Calculated properties

1. Cu$_{2}$O$_{7}$V$_{2}$ (010) surface in Fdd2, 5.1 Å thin film: HSE06 (remark: not the ground state) electron affinity (EA) 5.57 eV
2. HfMoN$_{6}$Ti$_{4}$ in C2/m: PET-OMAD-S (machine-learned potential) average volume per atom 9.8 Å³ per atom
3. CdS$_{2}$SeZn$_{2}$ in P6$_{3}$mc, neutral missing S atom (v$_{\mathrm{S}}$) (next to 4 Zn), 48-atom supercell, elemental reference states: PBEsol+D3(BJ) (remark: doubtful: it includes the strain energy of another functional's geometry) E$_{f}$ 4.06 eV
4. CrRbSe$_{2}$ (11$\bar{2}$0) surface in R3m, 5.7 Å thin film: BLYP maximum spin magnetic moment on a single atom 3.353 μ_B